Simulation summary

At the r²SCAN level, Pd₁₂AuIn₃ (space group P4/mmm, no. 123) shows a reflectance at 589 nm of 61.06 %, a n at 589 nm of 2.381, an optical extinction coefficient at a wavelength of 589 nm of 3.609, a n at 193 nm of 1.228 and an optical extinction coefficient at a wavelength of 193 nm of 1.445.

According to r²SCAN, MgLa₂CrO₆ (space group R3̄, no. 148) has a reflectance at 589 nm of 15.34 %, a n at 589 nm of 2.257, an optical extinction coefficient at a wavelength of 589 nm of 0.234, a n at 193 nm of 2.347 and an optical extinction coefficient at a wavelength of 193 nm of 1.228.

According to rMS-RPBEl, purple plague (AuAl₂) (+4.5% shear strain between [001] and [110]) has a reflectance at 589 nm of 22.61 %, a n at 589 nm of 1.897, an optical extinction coefficient at a wavelength of 589 nm of 1.188, a n at 193 nm of 0.802 and an optical extinction coefficient at a wavelength of 193 nm of 1.930.

At the r2SCAN+D3(BJ) level, TiNb₃Se₈ (space group P3̄m1, no. 164) shows a reflectance at 589 nm of 27.12 %, a n at 589 nm of 1.858, an optical extinction coefficient at a wavelength of 589 nm of 1.425, a n at 193 nm of 1.484 and an optical extinction coefficient at a wavelength of 193 nm of 1.809.

At the r2SCAN+rVV10 level, CaTiS₃ (space group Pm3̄m, no. 221) shows a reflectance at 589 nm of 53.17 %, a n at 589 nm of 4.351, an optical extinction coefficient at a wavelength of 589 nm of 2.921, a n at 193 nm of 1.250 and an optical extinction coefficient at a wavelength of 193 nm of 1.264.

At the r²SCAN level, CsAgCdS₂ (space group I4̄m2, no. 119) shows a reflectance at 589 nm of 18.59 %, a n at 589 nm of 2.502, an optical extinction coefficient at a wavelength of 589 nm of 0.174, a n at 193 nm of 2.497 and an optical extinction coefficient at a wavelength of 193 nm of 1.797.

According to r²SCAN, Nb₂RuPd₃Si₄ (space group P4̄m2, no. 115) (at 15 GPa) has a reflectance at 589 nm of 54.92 %, a n at 589 nm of 3.880, an optical extinction coefficient at a wavelength of 589 nm of 3.258, a n at 193 nm of 1.884 and an optical extinction coefficient at a wavelength of 193 nm of 2.039.

According to SCAN+rVV10, Hf₃In₂ (space group R3̄m, no. 166) (at 2 GPa) has a reflectance at 589 nm of 52.13 %, a n at 589 nm of 3.543, an optical extinction coefficient at a wavelength of 589 nm of 2.995, a n at 193 nm of 1.472 and an optical extinction coefficient at a wavelength of 193 nm of 2.407.

According to SCAN, MgSiO3 post-perovskite (space group Cmcm) (-3% biaxial strain in the (001) plane) has a reflectance at 589 nm of 7.462 %, a n at 589 nm of 1.752, an optical extinction coefficient at a wavelength of 589 nm of 0.000, a n at 193 nm of 1.916 and an optical extinction coefficient at a wavelength of 193 nm of 0.000. Measurements on unstrained MgSiO3 (enstatite (orthorhombic)) find a refractive index of 1.65 (at 589 nm, single value).

According to vdW-DF2, antiperovskite Co₄N (at 4 GPa) has a reflectance at 589 nm of 56.81 %, a n at 589 nm of 2.547, an optical extinction coefficient at a wavelength of 589 nm of 3.318, a n at 193 nm of 0.945 and an optical extinction coefficient at a wavelength of 193 nm of 1.816.

According to G0W0+BSE, Na₃SF (space group Pm3̄m, no. 221) has a reflectance at 589 nm of 8.988 % and a n at 589 nm of 1.856.

At the GGA-PBEsol level, Ir₄NiCu (space group P3m1, no. 156) shows a reflectance at 589 nm of 68.15 %, a n at 589 nm of 3.182, an optical extinction coefficient at a wavelength of 589 nm of 4.740, a n at 193 nm of 1.114 and an optical extinction coefficient at a wavelength of 193 nm of 1.836.

At the r²SCAN level, Nb (space group Im3̄m, no. 229) shows a reflectance at 589 nm of 53.82 %, an optical extinction coefficient at a wavelength of 589 nm of 3.155, a n at 193 nm of 0.786 and an optical extinction coefficient at a wavelength of 193 nm of 3.004. Experimentally, it has a refractive index of 2.36 (at 751 nm).

According to HSE06, LaScAl₂O₆ (space group P3̄m1, no. 164) (+1% uniaxial strain along [11-20]) has a reflectance at 589 nm of 9.988 %, a n at 589 nm of 1.924, an optical extinction coefficient at a wavelength of 589 nm of 0.000, a n at 193 nm of 2.512 and an optical extinction coefficient at a wavelength of 193 nm of 0.437.

According to r²SCAN, Pt2Ni3B2 (space group C2/m) has a reflectance at 589 nm of 58.64 %, a n at 589 nm of 2.546, an optical extinction coefficient at a wavelength of 589 nm of 3.472, a n at 193 nm of 1.838 and an optical extinction coefficient at a wavelength of 193 nm of 1.640.

At the r²SCAN level, TaMnNi₅Rh (space group Pmmm, no. 47) (+1.6% uniaxial strain along [010], other dimensions held) shows a reflectance at 589 nm of 62.85 %, a n at 589 nm of 4.548, an optical extinction coefficient at a wavelength of 589 nm of 4.264, a n at 193 nm of 1.090 and an optical extinction coefficient at a wavelength of 193 nm of 2.189.

At the GGA-PBEsol level, MgCd₃Se₃Te (space group Pmm2, no. 25) shows a reflectance at 589 nm of 36.19 %, a n at 589 nm of 3.973, an optical extinction coefficient at a wavelength of 589 nm of 0.419, a n at 193 nm of 1.331 and an optical extinction coefficient at a wavelength of 193 nm of 1.757.

According to GGA-PBEsol, Ti₄FeC₂N₃ (space group R3m, no. 160) has a reflectance at 589 nm of 49.65 %, a n at 589 nm of 3.445, an optical extinction coefficient at a wavelength of 589 nm of 2.759, a n at 193 nm of 1.921 and an optical extinction coefficient at a wavelength of 193 nm of 2.112.

According to r²SCAN, NbNi₂Si (space group Fm3̄m, no. 225) (remark: doubtful: two programs disagree under PBEsol) has a reflectance at 589 nm of 41.75 %, a n at 589 nm of 3.739, an optical extinction coefficient at a wavelength of 589 nm of 1.794 and an optical extinction coefficient at a wavelength of 193 nm of 2.105.

At the LDA level, La₅CoSn (space group P4/mmm, no. 123) (-3.6% biaxial strain in the (001) plane) shows a reflectance at 589 nm of 61.03 %, a n at 589 nm of 2.733, an optical extinction coefficient at a wavelength of 589 nm of 3.757, a n at 193 nm of 0.663 and an optical extinction coefficient at a wavelength of 193 nm of 2.099.

At the r²SCAN level, MgPd₃ (space group Pmmn, no. 59) shows a reflectance at 589 nm of 58.91 %, an optical extinction coefficient at a wavelength of 589 nm of 3.525, a n at 193 nm of 0.819 and an optical extinction coefficient at a wavelength of 193 nm of 1.456.

At the r2SCAN+rVV10 level, Mg₂Cu₃ZnO₆ (space group Pm, no. 6) (remark: doubtful: a missing or small moment may come from starting with too little spin, or none) shows a reflectance at 589 nm of 27.70 %, a n at 589 nm of 1.427, an optical extinction coefficient at a wavelength of 589 nm of 1.416, a n at 193 nm of 1.841 and an optical extinction coefficient at a wavelength of 193 nm of 0.567.

According to r²SCAN, Zr5Cu3 (space group P4/mmm) (+1.5% biaxial strain in the (001) plane, other dimensions held) has a reflectance at 589 nm of 56.09 %, a n at 589 nm of 3.114, an optical extinction coefficient at a wavelength of 589 nm of 3.383, a n at 193 nm of 1.238 and an optical extinction coefficient at a wavelength of 193 nm of 1.916.

At the GGA-PBEsol level, Al₂B₅N₄As₃ (space group Imm2, no. 44) shows a reflectance at 589 nm of 35.34 %, a n at 589 nm of 2.300, an optical extinction coefficient at a wavelength of 589 nm of 1.827, a n at 193 nm of 2.025 and an optical extinction coefficient at a wavelength of 193 nm of 1.835.

According to r²SCAN, Th2CrSnN2As2 (space group P-4m2) has a reflectance at 589 nm of 38.60 %, a n at 589 nm of 4.018, an optical extinction coefficient at a wavelength of 589 nm of 0.998, a n at 193 nm of 1.383 and an optical extinction coefficient at a wavelength of 193 nm of 2.232.

At the GGA-PBEsol level, LaY2RhPd2Sn3 (space group Amm2) shows a reflectance at 589 nm of 47.61 %, a n at 589 nm of 3.531, an optical extinction coefficient at a wavelength of 589 nm of 2.535, a n at 193 nm of 1.136 and an optical extinction coefficient at a wavelength of 193 nm of 2.048.

According to MS-PBEl, TiMoTaC₃ (space group C2/c, no. 15) has a reflectance at 589 nm of 41.73 %, a n at 589 nm of 2.623, an optical extinction coefficient at a wavelength of 589 nm of 2.209, a n at 193 nm of 2.026 and an optical extinction coefficient at a wavelength of 193 nm of 2.378.

According to GGA-PBEsol, V₃WCN₂ (space group Imm2, no. 44) has a reflectance at 589 nm of 64.18 %, a n at 589 nm of 3.344, an optical extinction coefficient at a wavelength of 589 nm of 4.298, a n at 193 nm of 1.680 and an optical extinction coefficient at a wavelength of 193 nm of 2.043.

According to r²SCAN, In₃Ga₅Sb₅As₃ (space group Pmm2, no. 25) has a reflectance at 589 nm of 40.56 %, a n at 589 nm of 4.140, an optical extinction coefficient at a wavelength of 589 nm of 1.201 and an optical extinction coefficient at a wavelength of 193 nm of 2.372.

At the r²SCAN level, ThCuPO (space group P4/nmm, no. 129) (-2% biaxial strain in the (110) plane) shows a reflectance at 589 nm of 41.36 %, a n at 589 nm of 4.300, an optical extinction coefficient at a wavelength of 589 nm of 1.115, a n at 193 nm of 2.506 and an optical extinction coefficient at a wavelength of 193 nm of 1.691.

According to rSCAN, Ta₇Ni (space group I4/mmm, no. 139) has a reflectance at 589 nm of 63.44 %, a n at 589 nm of 2.745, an optical extinction coefficient at a wavelength of 589 nm of 4.001, a n at 193 nm of 1.621 and an optical extinction coefficient at a wavelength of 193 nm of 3.003.

According to r2SCAN-L, MnPt₆In (space group P4/mmm, no. 123) (+5.4% shear strain between [110] and [001]) has a reflectance at 589 nm of 63.38 %, a n at 589 nm of 3.542, an optical extinction coefficient at a wavelength of 589 nm of 4.249, a n at 193 nm of 1.594 and an optical extinction coefficient at a wavelength of 193 nm of 1.796.